* Mg₃RbKGeP₄ in #3, -1.2% uniaxial strain along [001]: PET-MAD-S 1.6+D3(BJ) (machine-learned potential) volume 24.3 Å³ per atom
* MgGa2SiN4 in I-42m: PBEsol volume 11.0 Å³ per atom
* La₄C₄SO₃ in #8: PBEsol volume 18.4 Å³ per atom
* Cs2NaRhCl6 in Fm-3m: LDA volume 24.7 Å³ per atom
* GaIn₂Te₃ in #164: vdW-DF2 volume 34.3 Å³ per atom
* Sn2TaSe4Te2 in P3m1: r2SCAN+rVV10 volume 26.9 Å³ per atom
* Nb5Ge in Cmmm: HSE06 volume 17.3 Å³ per atom
* Ti2MoPd in P4/mmm: PBEsol volume 15.2 Å³ per atom